Calculated properties

Crystal, Case, Functional, Remark, Calculated change in the band gap on doping (between the host-like band edges) [eV]
"heavily phosphorus-doped 3C-SiC (F-43m, doping concentration 1.5×10²¹ cm⁻³, 3.12% C-site substitution)", "periodically repeated neutral dopants, lattice constants fixed at the undoped r2SCAN values, no SOC", r²SCAN, the same calculation in HSE06 missed its lab check, -0.100
"SnO2:W (P42/mnm, 6.25% of the Sn sublattice, [W] = 1.7×10²¹ cm⁻³)", "periodically repeated neutral dopants, lattice constants fixed at the undoped r2SCAN values, no SOC", HSE06 on r²SCAN geometries, "this method missed its lab check; dopant states pin the Fermi level, so the carrier count is an estimate", 0.167
cubic In2O3 (space group Ia-3) in which Ge replaces 3.12% of the In atoms (9.5×10²⁰ cm⁻³), "periodic supercell, dopant charge state q = 0, site next to 6 O, undoped r2SCAN cell parameters, site point group -3, SOC not included", r²SCAN, "the same calculation in HSE06 missed its lab check; another form is close in energy, and other methods may prefer it", -0.100
InP (F-43m) with C on 6.25% of the P sites (1.2×10²¹ cm⁻³), "periodic array of neutral dopants, at the undoped r2SCAN+rVV10 lattice, no spin-orbit coupling", r²SCAN, the same calculation in HSE06 missed its lab check, -0.197